Compound & Space group & System & Functional & Remark & Fault energy per unit area [mJ/m²] \\
\hline
gallium nitride (GaN) & P6$_3$mc & deformation-type intrinsic stacking fault (I2) on (0001), free-hole density of 2×10²⁰ /cm³ & r2SCAN & not checked against measurements & 51.6 \\